{"formula": "PHF₄", "sg": "Cmcm", "xc": "r2SCAN+D4", "calculated least direct gap [eV]": 8.72}